{"compound": "ReCl5 + SiH2Cl2 → ReHCl4 + SiHCl3 TS (ligand exchange, gas phase)", "system": "triplet path", "method": "ωB97X-D3(BJ)", "Re-Cl distance (breaking bond) [Å]": 2.46, "Re-Cl Mayer bond order (breaking bond)": 0.56, "Si-H distance (breaking bond) [Å]": 1.82, "Si-H Mayer bond order (breaking bond)": 0.29, "Re-H distance (forming bond) [Å]": 1.70, "Re-H Mayer bond order (forming bond)": 0.61}